{"formula": "the aqueous oxidation of the Si-H bond of Si(OSiH3)2(SiH3)-H (a cluster model of silicon's native oxide) by H2O2 with HF", "case": "3 further explicit waters, etchant at 1 mol/L, its parts already together, multistep oxidation", "xc": "ωB97M-V/SMD//B3LYP-D4", "remark": "this method missed its lab check", "Gibbs energy barrier at 25 °C (largest rise from the reactants or any minimum reached first) [kJ/mol]": 130.0, "log10 of the Eyring rate per bond in s⁻¹ (25 °C, 1 mol/L of preassociated etchant)": -10.0}
{"formula": "dissociation of adsorbed CH3OH into adsorbed CH3O and H on F-precovered Ir(211) (12.8 F atoms per nm²)", "case": "slab cell with a surface area of 1.09 nm²", "xc": "RPBE//rev-vdW-DF2", "remark": "the layer rearranges into a higher form than its reference, and a lower one may exist; the barrier may be far too high, as the path may not begin at the reactant's lowest pose", "reverse activation barrier from the separately adsorbed products [eV]": 0.60}
{"formula": "HfO2(001) (monoclinic, hydroxylated, bridging OH at 7.6 nm⁻²)", "case": "C atom (in C9H17N2Zr; bonded to 3 H and N; one of 3 alike) of the adsorbed product of the step O-H* + ZrCp(NMe2)3 → O-Zr(C5H5)(NMe2)2* + HNMe2, surface coverage 0.95 nm⁻²", "xc": "PBEsol ΔSCF on r²SCAN+rVV10 geometries", "remark": "its lab check passed, but had no case like this; the product may have lower forms", "core-level C 1s binding energy (from the vacuum level of the adsorbate-free surface, calibrated to one measured line) [eV]": 290.15}
{"formula": "4H-SiC", "sg": "P63mc", "case": "Sc on Si's site next to Si on C's site, 4H polytype, charge 0, spin 1/2, on the quasi-cubic site of C and the quasi-cubic site of Si, about C3v symmetry, nucleus: C with 4 Si at 1.96 to 1.99 Å and 1 Sc at 2.28 Å, 4.81 Å from the atom with the most spin", "xc": "r²SCAN on HSE06 geometries", "net spin on the atom (in its Voronoi cell) [electrons]": 0.011}
{"formula": "Ge (germanium)", "case": "(C_Ge–O_i) defect complex, at the measured lattice, charge 0, Cs symmetry, local vibrational mode: the 3rd highest of 5", "xc": "DFT-PBEsol", "harmonic wavenumber (64-site cell, one k-point) [cm-1]": 516}
{"formula": "β-Si3N4(0001) with 6.0 NH2 and 6.0 NH per nm²", "case": "etch step (*N)2(*NH)Si(NH2) + HF(g) + H2O(g) → (*N)2SiF(NH2)···*NH2 + H2O(g) (HF adding across the Si-N back bond (to *NH), with H2O as the proton's relay), 1.50 nm² cell", "xc": "ωB97M-V//r²SCAN+rVV10", "remark": "r2SCAN+rVV10 missed its lab check on barriers; a lower path may exist", "activation barrier (from the adsorbed state) [eV]": 1.42, "transition-state energy (relative to the separated reactants) [eV]": 0.12, "reverse barrier (from an intermediate) [eV]": 0.69}
{"formula": "beta-gallium oxide", "sg": "C2/m, no. 12", "case": "(Ti_Ga–V_Ga) defect complex, most favourable atomic arrangement for each defect charge", "xc": "DFT-r2SCAN", "remark": "the spin is unsure; one charge would lose its carrier to a band; not checked against measurements", "transition level above valence band (+1/0) [eV]": -0.08, "pressure coefficient of the transition level's height above the valence band (+1/0) [meV/GPa]": -18, "pressure coefficient of the transition level's depth below the conduction band (+1/0) [meV/GPa]": 63}
{"formula": "the aqueous cleavage of the Si-N bond of Si(OPO(OH)2)(OH)2-NHSiH3 (a cluster model of nitride in phosphoric acid) by HO2⁻ (keeping its O-O bond)", "case": "3 further explicit waters, etchant at 1 mol/L, associative path", "xc": "PBE0-D3(BJ)/SMD//B3LYP-D4", "remark": "this method missed its lab check", "Gibbs energy of the reactant complex relative to the separated reactants (25 °C) [kJ/mol]": -98.0, "Gibbs energy of the first transition state relative to the separated reactants (Si-O forms and 2 H transfers, 25 °C) [kJ/mol]": -40.4, "Gibbs energy of the intermediate relative to the separated reactants (adduct, 25 °C) [kJ/mol]": -77.0, "Gibbs energy of the second transition state relative to the separated reactants (Si-N breaks, 25 °C) [kJ/mol]": -59.8, "Gibbs energy of the product complex relative to the separated reactants (25 °C) [kJ/mol]": -106.4}
{"formula": "clean monoclinic ZrO2 (-111) surface", "case": "reaction InMe3 → InMe2* + Me* (dissociative adsorption), A_cell = 1.33 nm²", "xc": "r²SCAN+rVV10", "remark": "not checked against measurements", "adsorption energy before reaction (negative if bound) [eV]": -1.49, "reaction energy (from the separated reactants to the product) [eV]": -1.26, "reaction energy (from the separated reactants to the product, at the best site found) [eV]": -1.33}
{"formula": "ordered Hf0.5Zr0.5O2", "sg": "Pc, no. 7", "case": "(Al_Zr–Si_Hf) defect complex, polar orthorhombic phase, Hf and Zr in alternate (001) planes, charge 0, spin 1/2, about C1 symmetry, nucleus: Hf with 7 O at 2.09 to 2.25 Å, 3.66 Å from the atom with the most spin", "xc": "r²SCAN on HSE06 geometries", "remark": "a lower, rearranged state exists; the isotropic part lacks core polarization", "isotropic ¹⁷⁷Hf hyperfine coupling a [MHz]": -8.89, "axial ¹⁷⁷Hf hyperfine coupling b (A∥ = a + 2b) [MHz]": 0.21}
{"formula": "orthorhombic Ag2 Ca1", "sg": "Imma, no. 74", "xc": "r²SCAN + Boltzmann transport", "remark": "this method missed its lab check", "electron mean free path at 295 K, as ρλ over the phonon-limited resistivity (along a) [nm]": 21.4, "electron mean free path at 295 K, as ρλ over the phonon-limited resistivity (along b) [nm]": 18.5, "electron mean free path at 295 K, as ρλ over the phonon-limited resistivity (along c) [nm]": 20.1, "current-weighted electron mean free path at 295 K (along a) [nm]": 22.3, "current-weighted electron mean free path at 295 K (along b) [nm]": 20.2, "current-weighted electron mean free path at 295 K (along c) [nm]": 20.6}
{"formula": "clean Rh(111) surface after uptake of 16.1 Br atoms/nm²", "case": "reaction HBr(g) → Br(surface) + 1/2 H2(g), 0.75 nm² slab cell", "xc": "RPBE//r²SCAN+rVV10", "remark": "r2SCAN+rVV10 missed its lab check; a rebuilt layer, which a real surface needn't reach; r2SCAN+rVV10's magnetism here may be an artefact", "mean reaction energy (from zero up to this coverage) [eV]": -0.10}